DD-r²SCAN run on rutile germania (P4_2/mnm), O-site N, M_tot = 1 μ_B at q = +2, M_tot = 0 μ_B at q = +1, metastable state at q = +2 (remark: one charge is never the lowest (negative U); such values missed their lab check) finished: vertical transition energy for radiative electron capture, initial charge state +2 = 1.47 eV, vertical absorption energy for exciting a valence band electron to the defect at charge +2 = 3.53 eV
ωB97X-D3(BJ) run on entrance-channel complex of the gas-phase RhH(PF3)4 + Cl → Rh(PF3)4 + HCl abstraction, 2S+1 = 2 finished: length of the Rh–H bond that is cleaved in the reaction = 1.58 angstrom, MBO of the Rh–H bond that breaks in the reaction = 0.79, d(Cl–H) for the bond formed by the reaction = 3.34 angstrom, Mayer bond order (MBO) of the Cl–H bond created during the reaction = 0.00
r²SCAN+rVV10 run on a-Si2N2O (1.7 NH2 nm⁻², 3.4 OH nm⁻², 3.4 NH nm⁻²), etch step (*N)(*O)2Si(NH2) + HCl(g) → (*N)(*O)2SiCl + NH3(g) (HCl replacing NH2), at the silicon atom that originally has 1.63 and 1.64 Å Si-O bonds and 1.71 and 1.72 Å Si-N bonds, losing the 1.71 Å bond, 1.18 nm² per cell (remark: its edge-sharing tetrahedra may be unusually reactive; one patch of a glass that a learned potential made; one site of one small amorphous model; the surface is metastable, as it has a lower form) finished: length of the newly formed Si–Cl bond in the product = 2.05 angstrom
PBE0-D3(BJ)/SMD//B3LYP-D4 run on rupture of the Si–H bond in Si(OH)3-H by hydrolysis in aqueous medium with H3PO4 as promoter, 1 M etchant, 3 more waters treated explicitly, associative channel (remark: this method missed its lab check; in ωB97M-V/SMD it lies below a neighboring minimum, so is no barrier from that side) finished: free energy of the Si–O bond-forming transition state TS1 relative to the isolated reactants at 25 °C = 58.7 kJ mol⁻¹
DFT (r2SCAN) run on a-Ga-Zn-O (cation ratio Ga:Zn = 1:2), O atom (bonded to 1 Ga and 2 Zn; 3.98 Å from the defect) at interstitial H (charge +1; as a hydroxyl; nearest metals Zn at 2.4 Å, Ga at 2.4 Å, Zn at 2.5 Å, Zn at 2.7 Å and Ga at 2.9 Å) (remark: such values missed their lab check; a learned potential made the glass; the sign means little, as η is near 1) finished: ¹⁷O NMR quadrupolar coupling parameter C_Q = 4.88 MHz, asymmetry parameter η of the electric field gradient tensor = 0.94
HSE06//r²SCAN+rVV10 run on initially bare Si0.5Ge0.5(100)-p(2×2) with buckled dimers after adsorption of 6.5 O per nm², removal of one surface atom as SiO(g), 1.23 nm^2 surface supercell (remark: not checked against measurements; a rebuilt layer, which a real surface needn't reach; an upper bound; one random arrangement of the alloy) finished: removal energy at the easiest site found, with any ligands taken from the surface = 3.20 eV
r²SCAN+rVV10//rev-vdW-DF2 run on the reaction Rh(C2H4)2(acac)* → Rh(C2H4)2* + acac* on Rh(111) precovered with 6.4 CH3 per nm², 1.57 nm² cell, acac: acetylacetonate (remark: the same calculation in rev-vdW-DF2 missed its lab check on clean surfaces' barriers; the barrier may be too high, as the path starts above the reactants' lowest state; the saddle is mainly another motion than the bond's breaking; the slab's lower magnetic state isn't used; it binds differently on the clean surface) finished: ΔΔE_TS (covered − clean, each vs. gas phase) = 2.93 eV
DD-RSH-CAM run on zircon-type ZrSiO4, Cl at an interstitial site finished: nearest-neighbour Cl–O distance, charge state +5 = 1.43 angstrom, nearest-neighbour Cl–O distance, charge state +4 = 1.46 angstrom, nearest-neighbour Cl–O distance, charge state +3 = 1.55 angstrom, nearest-neighbour Cl–O distance, charge state +1 = 1.79 angstrom, nearest-neighbour Cl–O distance, charge state 0 = 2.11 angstrom, nearest-neighbour Cl–Si distance, charge state -1 = 2.29 angstrom